{"compound": "LaZn (100) [Pm-3m] on ZrSiS (001) [P4/nmm]", "method": "r2SCAN+rVV10", "W_sep [J m-2]": 1.74, "shortest interatomic distance across the interface [Å]": 2.81, "junction contact potential [eV]": -1.89}
{"compound": "P6/mmm HfB2(10-11) on P63/mmc BaAgSb(10-10)", "method": "r2SCAN+rVV10", "remark": "this method failed a lab check: work of separation", "W_sep [J m-2]": 1.21}